{"compound": "Ag4Br3Cl", "space_group": "Pm-3m", "method": "MS2", "remark": "doubtful: it includes the strain energy of another functional's geometry", "E_form [eV atom⁻¹]": -0.30}
{"compound": "MnSeO5", "space_group": "C2/c", "method": "PBE+U", "E_form [eV atom⁻¹]": -1.26}
{"compound": "δ1-MoN", "lab value": "MoN (phase not stated): formation enthalpy -17 kcal/mol", "method": "DFT-LDA", "E_form [eV atom⁻¹]": -0.75}
{"compound": "CdCsI2Br", "space_group": "C2", "method": "MACE-MPA-0 (machine-learned potential)", "E_form [eV atom⁻¹]": -1.16}
{"compound": "Nb2Zr3N5", "space_group": "R-3m", "method": "DFT-LDA", "remark": "doubtful: it includes the strain energy of another functional's geometry", "E_form [eV atom⁻¹]": -1.87}
{"compound": "MgZnGeSiO6", "space_group": "R3", "method": "DFT-LDA", "remark": "doubtful: it includes the strain energy of another functional's geometry", "E_form [eV atom⁻¹]": -2.49}
{"compound": "MoTiCa2O6", "space_group": "Fm-3m", "method": "GGA-PBE", "E_form [eV atom⁻¹]": -2.68}
{"compound": "Ni3As4O14", "space_group": "P-1", "method": "PBE+U", "E_form [eV atom⁻¹]": -1.43}
{"compound": "Er2Mn3B6", "space_group": "Cmmm", "method": "GGA-PBE", "E_form [eV atom⁻¹]": -0.49}
{"compound": "AuAgLi3Br5", "space_group": "Imm2", "method": "SevenNet-0 (machine-learned potential)", "remark": "doubtful: it includes the strain energy of another functional's geometry", "E_form [eV atom⁻¹]": -1.02}
{"compound": "Sn2CuNi", "space_group": "Pnnm", "method": "WC", "E_form [eV atom⁻¹]": -0.08}
{"compound": "Zr2TiN3", "space_group": "Immm", "method": "DFT-LDA", "remark": "doubtful: it includes the strain energy of another functional's geometry", "E_form [eV atom⁻¹]": -2.11}